First-principles data

Compound	Symmetry	Case	Functional	Result	measured
chalcopyrite CdSnP2	I-42d	-	phonons at Γ and the response to a field (r2SCAN)	static permittivity, as AMSET was given it 13.5; polar phonon's effective energy 38 meV	-
MgB₁₂	#225	-	r2SCAN with the gap of HSE06, with independent particles	highest principal long-wave refractive index 3.58; energy of the single oscillator that stands for its dispersion 3.9 eV	-
Bi6TeO12	R-3	-	DD-r2SCANH with spin-orbit coupling	calculated band gap 3.77 eV	-
NaLaScSbO6	P21	-	DFT-HSE06	net magnetic moment 0.00 μB/atom	-
γ-MoC	#187	-	r2SCAN, from the Fermi surface	mean plasma frequency 4.23 eV	-
Ca2Hf7O16	R-3	(11-23) surface	DFT-r2SCAN	ionization energy 6.71 eV	-
In₄Se₃S	#186	-	r2SCAN's bands fitted to HSE06's (with spin-orbit coupling)	band gap of the bands used, in HSE06 with spin-orbit coupling 1.33 eV	-
Sc₃ZrO	#8	compare: mixture	LDA against the same mixture relaxed again	energy in LDA above the mixture of its competing phases -20 meV per atom	-
RbPt₄Sn₁₂	#204	-	DFT-r2SCAN	density 8.82 g/cm³; energy above competing phases 28 meV/atom; cohesive energy 4.02 eV/atom; states at Fermi level 0.41 per eV per atom	-
Pb2OSe	P4/nmm	-	DFT-r2SCAN	density 7.85 g/cm³; energy above competing phases 86 meV/atom; cohesive energy 3.63 eV/atom	-
B2 SnTe	-	-	r2SCAN+rVV10	density 7.12 g/cm³; energy above competing phases 286 meV/atom; cohesive energy 2.95 eV/atom; states at Fermi level 0.65 per eV per atom	SnTe (Fm-3m): density = 6.445 g/cm³ (single crystal, 300 K), cohesive energy = 568 kJ/mol (heats of formation)
Zn₂Ge₃O₈	#212	-	DFT-r2SCAN	formation energy -1.78 eV/atom	-